Calculations on pyrite-type lead dioxide (+1.5% strain applied along the [001] axis) with DFT (PBEsol) yield an E<sub>strain</sub> of 1.149 meV per atom and a uniaxial stress (tension positive) of 1.988 GPa.

With SevenNet-l3i5 (machine-learned potential), we obtain for PtRhNiAl3 (P4mm) (+2.4% uniaxial strain along [110], other dimensions held) an E<sub>strain</sub> of 5.861 meV per atom and a uniaxial stress (tension positive) of 5.569 GPa.

Calculations on Ag<sub>5</sub>Au<sub>2</sub> (C2/m, #12) (under biaxial strain of +2% in the (100) plane) with EAM (force field) yield an E<sub>strain</sub> of 4.549 meV per atom and an average in-plane stress (tensile positive) of 2.032 GPa.

Calculations on COTe (R3m) (+2% uniaxial strain along [11-20]) with optB88-vdW yield an E<sub>strain</sub> of 0.021 meV per atom and a uniaxial stress (tension positive) of 0.183 GPa.

Calculations on ordered W<sub>0.75</sub>Mo<sub>0.25</sub>O<sub>3</sub> (I4mm, #107) (under biaxial strain of +2% in the (110) plane) with PET-MAD-S 1.6 (machine-learned potential) yield an E<sub>strain</sub> of 6.347 meV per atom and an average in-plane stress (tensile positive) of 3.580 GPa.

Calculations on strontium zinc oxide (R-3m, #166) (under biaxial strain of +1% in the (10-10) plane) with MACE-MPA-0 (machine-learned potential) yield an E<sub>strain</sub> of 1.557 meV per atom and an average in-plane stress (tensile positive) of 1.275 GPa.

Calculations on Na<sub>5</sub>HF<sub>4</sub> (C2/m, #12) (under biaxial strain of +0.5% in the (010) plane) with DFT (r2SCAN) yield an E<sub>strain</sub> of 0.102 meV per atom and an average in-plane stress (tensile positive) of 0.484 GPa.

Calculations on lutetium fluoride (Pm-3m, #221) (+1.2% strain applied along the [001] axis) with DFT (PBEsol) yield an E<sub>strain</sub> of 1.509 meV per atom and a uniaxial stress (tension positive) of 2.556 GPa.

Calculations on Hg3Zn5S5Se3 (P3m1) (-1% biaxial strain in the (0001) plane) with MACE-MPA-0 (machine-learned potential) yield an E<sub>strain</sub> of 1.407 meV per atom and an average in-plane stress (tensile positive) of -0.956 GPa.

Calculations on open-framework silicon (Si24) (shear strain of +1.12% between the [010] and [100] directions) with LAK yield an E<sub>strain</sub> of 0.498 meV per atom and a shear stress τ of 0.653 GPa.

With SevenNet-0 (machine-learned potential), we obtain for TaPt<sub>3</sub> (Pm-3m, #221) (under biaxial strain of +2% in the (110) plane) an E<sub>strain</sub> of 12.28 meV per atom and an average in-plane stress (tensile positive) of 6.355 GPa.

Calculations on HgZn4S3Se2 (Imm2) (-2.4% biaxial strain in the (100) plane) with PET-OMat-S (machine-learned potential) yield an E<sub>strain</sub> of 9.341 meV per atom and an average in-plane stress (tensile positive) of -2.762 GPa.

Calculations on Bi2Te3O10 (C2/c) (-1.5% biaxial strain in the (001) plane) with MACE-MPA-0 (machine-learned potential) (remark: doubtful: it relaxed to a cell whose proportions differ from the given one's by over 8%) yield an E<sub>strain</sub> of 1.368 meV per atom and an average in-plane stress (tensile positive) of -0.859 GPa.

Calculations on Bi2Se3 (P31c) (+2% biaxial strain in the (10-10) plane, other dimensions held) with GFN1-xTB (tight binding) yield an E<sub>strain</sub> of 5.879 meV per atom and an average in-plane stress (tensile positive) of 1.679 GPa.

With CHGNet 0.3.0 (machine-learned potential), we obtain for LuScSi (I4/mmm, #139) ((001)-plane biaxial strain: -3%, cell clamped out of plane) an E<sub>strain</sub> of 20.66 meV per atom and an average in-plane stress (tensile positive) of -5.367 GPa.

With PET-OMAD-S (machine-learned potential), we obtain for SnPb<sub>4</sub>S<sub>2</sub>Te<sub>3</sub> (I4mm, #107) (under biaxial strain of +0.8% in the (001) plane) an E<sub>strain</sub> of 1.463 meV per atom and an average in-plane stress (tensile positive) of 0.951 GPa.

With PBEsol+D3, we obtain for Ga<sub>3</sub>AlP<sub>2</sub>As<sub>2</sub> (Fmm2, #42) (under biaxial strain of +1.5% in the (100) plane) an E<sub>strain</sub> of 4.983 meV per atom and an average in-plane stress (tensile positive) of 2.457 GPa.

Calculations on Mg<sub>2</sub>SnCdSe<sub>4</sub> (C2/m, #12) ((010)-plane biaxial strain: +1.5%, cell clamped out of plane) with DFT (r2SCAN) yield an E<sub>strain</sub> of 4.391 meV per atom and an average in-plane stress (tensile positive) of 2.090 GPa.

Calculations on CdPb<sub>4</sub>Se<sub>5</sub> (I4/mmm, #139) (under biaxial strain of +2% in the (110) plane) with DFT (PBEsol) yield an E<sub>strain</sub> of 8.846 meV per atom and an average in-plane stress (tensile positive) of 2.415 GPa.

With rev-vdW-DF2, we obtain for Sb<sub>4</sub>S<sub>3</sub> (R-3m, #166) (under biaxial strain of -1% in the (0001) plane) an E<sub>strain</sub> of 1.424 meV per atom and an average in-plane stress (tensile positive) of -0.863 GPa.

Calculations on TiNbN<sub>2</sub> (P4/mmm, #123) (under biaxial strain of -0.8% in the (001) plane) with DFT (LDA) (remark: doubtful) yield an E<sub>strain</sub> of 3.395 meV per atom.

With EAM (force field), we obtain for AgCu<sub>3</sub> (C2/m, #12) ((001)-plane biaxial strain: +2.4%, cell clamped out of plane) an E<sub>strain</sub> of 14.54 meV per atom and an average in-plane stress (tensile positive) of 6.795 GPa.

With vdW-DF-cx, we obtain for sodium trichloride (R-3m, #166) (+0.5% strain applied along the [1-100] axis) an E<sub>strain</sub> of 0.027 meV per atom and a uniaxial stress (tension positive) of 0.054 GPa.

Calculations on RuCu3Al8 (C222) (+3.6% biaxial strain in the (010) plane) with DFT (r2SCAN) (remark: doubtful) yield an E<sub>strain</sub> of 15.58 meV per atom.